First-principles data

Formula & Symmetry & Method & σ_abs/V for a small spherical nanoparticle in water at λ = 400–700 nm [μm²/μm³] & σ_abs/V for a small spherical nanoparticle in water at λ = 700–1350 nm [μm²/μm³] \\
\hline
Nb5Pd4Au intermetallic & P4/mmm, No. 123 & r2SCAN & 16 & 3.5 \\
Te & C2/m, No. 12 & r²SCAN+rVV10 & 4.5 & 0.77 \\
Ca3PdAu2Sn3 & P-62m & r2SCAN & 20 & 5.4 \\
Ta3NiRu2 intermetallic & Cmmm, No. 65 & r2SCAN & 9.5 & 4.2 \\
LaIr6Si4 & P-6m2 & r2SCAN & 10 & 4.8 \\
Ir5Ga2Si & Pbam & r2SCAN & 11 & 3.6 \\
Ti4GaC2Sb & P-6m2, No. 187 & r2SCAN & 16 & 5.1 \\
La2AgAu3Ge4 (lanthanum silver gold germanide) & P-4m2, No. 115 & r2SCAN & 15 & 6.4 \\
La4ZnGa2 intermetallic & R-3m, No. 166 & r2SCAN & 16 & 4.6 \\
Ca2Cu2In intermetallic & Immm, No. 71 & r2SCAN & 32 & 4.4 \\
Y8Ru3Pt2 intermetallic & Cmmm, No. 65 & r2SCAN & 20 & 6.9 \\
Mg5CuGa4 intermetallic & P4/mmm, No. 123 & r2SCAN & 12 & 0.93 \\
YScNi2Al4 intermetallic & Amm2, No. 38 & r2SCAN & 18 & 4.8 \\
HfCrCo intermetallic & Imma, No. 74 & r2SCAN & 11 & 4.0 \\
Y2Ir3PtAl4 intermetallic & P-4m2, No. 115 & r2SCAN & 15 & 6.1 \\
Sc6PdSi2 & P-62m & r2SCAN & 17 & 6.9 \\
Nb5W4Mo intermetallic & P4/mmm, No. 123 & r2SCAN & 12 & 4.0 \\
BaAcPd2P2 & P-3m1 & r2SCAN & 18 & 8.7 \\
HfMn4In intermetallic & F-43m, No. 216 & r2SCAN & 15 & 4.4 \\
Sc2VCo3 intermetallic & P63/mmc, No. 194 & r2SCAN & 10 & 4.2 \\
InGa2Te4 (indium gallium telluride) & P-42m, No. 111 & r²SCAN+rVV10 & 6.7 & 9.6 \\
La2Au3Ga intermetallic & Imm2, No. 44 & r2SCAN & 26 & 6.8 \\
TiNiZn2 intermetallic & F-43m, No. 216 & r2SCAN & 13 & 4.8 \\
Na4HgTl3 & P-4m2 & r2SCAN & 15 & 4.1 \\
La4Ag3Zn2 intermetallic & P-3m1, No. 164 & r2SCAN & 23 & 5.2 \\
FeCoZnGe (iron cobalt zinc germanide) & I-4m2, No. 119 & r2SCAN & 14 & 3.8 \\
HfRuZn11 & C2/m & r2SCAN & 13 & 4.6 \\
Nb2Fe3Cu intermetallic & P63/mmc, No. 194 & r2SCAN & 11 & 3.4 \\
Zr2TaZn6 intermetallic & P6/mmm, No. 191 & r2SCAN & 16 & 4.9 \\
Sc3GeC & Pm-3m, No. 221 & r2SCAN & 13 & 3.8 \\
Ta2VW intermetallic & Fm-3m, No. 225 & r2SCAN & 13 & 4.6 \\
YPdPt4 intermetallic & P-6m2, No. 187 & r2SCAN & 15 & 4.0 \\